formula  space group  case  method  remark  result
Al3Sc  Pm-3m  L12 structure, under a constant hydrostatic pressure of 8 GPa, in tension along [111], other stresses relaxed, stress and strain counted from the hydrostatic state  r2SCAN  -  strain enthalpy (at 30% tensile strain) 543.9 meV/atom; strain enthalpy (at 32.5% tensile strain) 601.7 meV/atom; strain enthalpy (at 35% tensile strain) 658.8 meV/atom
pristine (111) facet of Au  -  ordered monolayer of the sulfonic acid C10H5F17O3S (R-SO3H → RSO3* + ½ H2, R = 1H,1H,2H,2H-perfluorodecyl), 1-molecule cell, 2.75 molecules/nm²  rev-vdW-DF2  this kind of calculation missed its lab check; such tilts were far too large; without the herringbone reconstruction  tilt of the tails from the surface normal 49 degrees
amorphous In-Zn oxide (In:Zn = 2:1)  -  In atom (bonded to 6 O; 3.19 Å from the defect) at interstitial H (charge -1; as H on metal; nearest metals Zn at 1.7 Å, In at 1.9 Å, In at 2.7 Å, In at 3.1 Å and In at 3.2 Å)  HSE06 on r²SCAN geometries  such values missed their lab check, which had only other elements; a learned potential made the glass; usually not the lowest form at this charge  quadrupole coupling C_Q of ¹¹⁵In 201 MHz
gas-phase ligand-exchange reaction MoF$_6$ + GeH$_4$ → MoHF$_5$ + GeH$_3$F  -  -  ωB97X-D3(BJ)  -  reaction entropy at 298 K and 1 bar 37.1 J/(mol K); zero-point contribution to the reaction enthalpy 5.4 kJ/mol
amorphous In-Ga-Zn oxide (In:Ga:Zn = 2:3:1)  -  O atom (neighbours Ga at 1.90 Å (which has 5 O), Ga at 1.99 Å (5 O), In at 2.22 Å (6 O), In at 2.37 Å (6 O)), defect-free, quenched sample 2, 1 eV broadening, energy scale calibrated to ZnO's measured peak  LAK with a full core hole on r²SCAN geometries  such values missed their lab check; a learned potential made the glass  onset of the O K-edge absorption (where the cross-section reaches 0.25 Mb) 532.57 eV; centroid of the O K-edge absorption (over 528 to 548 eV) 538.67 eV; peak energy of the O K-edge absorption (1st of 3 peaks) 534.1 eV; peak energy of the O K-edge absorption (2nd of 3 peaks) 538.4 eV; peak energy of the O K-edge absorption (3rd of 3 peaks) 543.4 eV
isolated Zn adatom at the B-type step (triangular microfacet) on Ti(0001)  -  -  PBEsol  the same calculation in r2SCAN+rVV10 missed its lab check on metal adatoms  adsorption energy at the step's foot, from the free atom (negative if bound) -2.191 eV
amorphous indium gallium oxide with an atomic In:Ga ratio of 1:5  -  Ga atom (bonded to 4 O; 2.66 Å from the defect) at interstitial H (charge +1; as a hydroxyl; nearest metals Ga at 2.4 Å, Ga at 2.5 Å, In at 2.5 Å, Ga at 2.7 Å and Ga at 3.3 Å)  r2SCAN  such values missed their lab check; a learned potential made the glass  quadrupole coupling C_Q of ⁷¹Ga -19.0 MHz; field-gradient asymmetry η 0.72
gaseous [AlH3]2  -  name: aluminium trihydride dimer  binary-encounter-Bethe (BEB) theory on Hartree-Fock orbitals with an ωB97M-V threshold  this method missed its lab check  peak total electron-impact ionization cross section 8.44 Å²